We ran r2SCAN on GaCoF$_6$ (R$\bar{3}$, no. 148) (remark: doubtful: the average over energy may be far from the value at the Fermi level itself, and can even change the other way) and found that its density of states within about 0.2 eV of the Fermi level is 0.647 states/eV per atom.